DFT results

When ordered PtSe0.75S0.25 (space group I-42m) is calculated with r2SCAN+rVV10 (remark: doubtful: it includes the strain energy of another functional's geometry), the energy of mixing from PtS and PtSe in the P42/mmc structure is 14.69 meV/atom.